DFT results

PBEsol gives a thin film exposing the (001) face of NiCu3 (~13 Å thick ({10-10} of the parent hexagonal lattice)) a cell length a of 4.101 Å, a lattice parameter b of 5.009 Å, a mean nearest-neighbour distance of 2.459 Å and a z_max − z_min of the atomic positions of 11.26 Å. SCAN+rVV10 predicts that a tin-for-niobium substitution in NbS (P3m1) (substitution level 1/18) has an electronic DOS in a window of about ±0.4 eV centered on the Fermi energy of 0.603 states/eV per atom. HSE06 predicts that a phosphorus-for-sulfur substitution (3-fold site) in NaH2S2O4 (C2) (substitution level 1/8) has a computed largest gap near E_F of 3.152 eV, a computed highest occupied to lowest unoccupied eigenvalue gap of 1.833 eV, a total spin magnetic moment of the cell of 1 μB and a highest spin moment of any atom of 0.289 μB. HSE06 gives Y4Pd2Ag (R-3m) (remark: doubtful: it includes the strain energy of another functional's geometry) an E_f of -0.63 eV atom⁻¹.